Simulation summary

| Compound | Symmetry | System | Functional | Remark | Result |
|---|---|---|---|---|---|
| Hg3Zn3SeTe5 | P3m1 | at 1.5 GPa | r2SCAN | without LO-TO splitting | ω_max(Γ) 223 cm-1 |
| FrLaO2 | P63/mmc | on the lattice of FrYO2 | r2SCAN | - | lowest q = 0 optical phonon frequency ν_opt (minus sign if imaginary) 38.64 cm-1; average ε_∞ 4.237; mean long-wavelength refractive index 2.058; birefringence Δn (n_e − n_o) -0.077 |
| RbGeSbI₆ | P312 | - | r2SCAN | - | average electron effective mass 0.62 m_0 |
| BaSrMnWO₆ | F4̄3m | - | PBEsol+U+SOC | - | maximum local spin moment 4.572 μ_B; maximum magnitude of the site-projected orbital moment 0.008 μ_B |
| Mg₂YPt₂ | I4/mmm | - | HISS | - | computed E_g 0.00 eV |
| Ca2RhNiZn | Imm2 | at 6 GPa | PBEsol | - | atomic volume 17.7 Å³ per atom |
| CoBr₃ | C2/m | at the lattice parameters of RhBr₃ | GW (G0W0@HSE06) | - | computed E_g 3.56 eV |
| PtCo2Pd | P4mm | on the lattice of FeCo2Pd | vdW-DF-cx | - | computed E_g 0.00 eV |